compound	space group	case	functional	remark	triple donor level (3+/2+) above Ev [eV]	triple donor level (3+/2+) below Ec [eV]	double donor level (2+/1+) above Ev [eV]	double donor level (2+/1+) below Ec [eV]
ordered Mg0.25Zn0.75Se	#215	Ta-for-Mg substitution, atomically ordered alloy	HSE	spin-orbit coupling matters here, and is left out; less sure for a partly filled d or f shell; the host's gap may be too narrow	0.58	2.06	1.08	1.56